DFT results

rhombohedral RbMn(NO2)3 [R3, no. 146] / r2SCAN+U / electron density of states mass: 14 m_e / effective density of conduction states at 300 K: 1.3e+21 per cm³ / distance to the next conduction band of its spin: 0.01 eV / hole mass: 6.3 m_e / hole density of states mass: 7.0 m_e / effective density of valence states at 300 K: 4.6e+20 per cm³
cubic Ra2MgPuO6 [Fm-3m, no. 225] / DFT-r2SCAN / net moment: 0.0 μB per atom
tetragonal Pt12Si5 [I4/m, no. 87] / DFT-r2SCAN / nearest neighbours (Pt–Si): 2.40 Å
tetragonal Hf2Pd3Pt [P4mm, no. 99] / DFT-r2SCAN / mean interband ε2 from 800 to 2500 nm: 22
triclinic Sr3B6O11(OH)2 [P-1, no. 2] / r2SCAN shifted to the HSE06 gap / refractive index at 589 nm (at 35° from b): 1.63 / refractive index at 589 nm (at 43° from a): 1.64 / refractive index at 589 nm (at 41° from c): 1.66
orthorhombic Ti2Bi3Sb [Fmm2, no. 42] / DFT-r2SCAN / shear modulus: 41.9 GPa / Young's modulus: 106 GPa / Poisson ratio: 0.27 / density: 9.85 g/cm³ / hydrostatic bulk modulus: 75.7 GPa / universal anisotropy index: 0.55
La4RhPtBr2 [P2/m] / r2SCAN+rVV10 / states at the Fermi level per eV per atom of its element (La 5d): 0.85 / states at the Fermi level per eV per atom of its element (La 4f): 0.11 / states at the Fermi level per eV per atom of its element (Rh 4d): 0.062 / states at the Fermi level per eV per atom of its element (Pt 5d): 0.037 / states at the Fermi level per eV per atom of its element (Br 4p): 0.038
La6OsPt2Cl3 [C2/m], 189Os Mössbauer spectrum / r2SCAN+rVV10 / isomer shift against a source of ¹⁸⁹Ir (Os): -3.37 mm/s